r2SCAN+rVV10 gives La2ScAl3O9 [P-3m1] (remark: doubtful: it includes the strain energy of another functional's geometry) a formation energy from the elements of -3.58 eV per atom. PBE gives GaP [P-6m2] a formation energy from the elements of 0.12 eV per atom. When GaP (F-43m) is measured, the formation enthalpy is -101 kJ/mol. PBEsol predicts that SrCaHfIrO6 [I-4] has a formation energy from the elements of -2.60 eV per atom. LDA predicts that Zr2SSe3 [P-3m1] (P-3m1 site ordering, fraction of unlike pairs = 25%) (remark: doubtful: it includes the strain energy of another functional's geometry) has a formation energy from the elements of -1.43 eV per atom. r2SCAN predicts that TiVSi2 [R-3m] has a formation energy from the elements of -0.22 eV per atom. PBE predicts that SnGe3O8 [C2] has a formation energy from the elements of -1.39 eV per atom. LDA gives ZnSn3O4 [P4mm] (remark: doubtful: it includes the strain energy of another functional's geometry) a formation energy from the elements of -1.28 eV per atom. PBE gives Co6TiSiGe5 [P6mm] (remark: doubtful: it includes the strain energy of another functional's geometry) a formation energy from the elements of -0.29 eV per atom.